At the rSCAN level, SrNbO3 [R-3c] (remark: doubtful: it includes the strain energy of another functional's geometry) shows a ΔEf of -3.04 eV/atom.
At the HSE06 hybrid DFT level, SnSTe [No. 187] (remark: doubtful: it includes the strain energy of another functional's geometry) shows a ΔEf of 0.14 eV/atom.